Computed values

Compound	Case	Functional	Ga-Sb distance (bond to the leaving group) [Å]
intermediate in the aqueous oxidation of the Ga-Sb bond of Ga(OH)2(H2O)-SbH2 (a cluster model of GaSb) by H2O2	3 further explicit waters, etchant at 1 mol/L, multistep oxidation; at this point: with the bond whole and a new group other than water on the metal	B3LYP-D4/C-PCM	2.620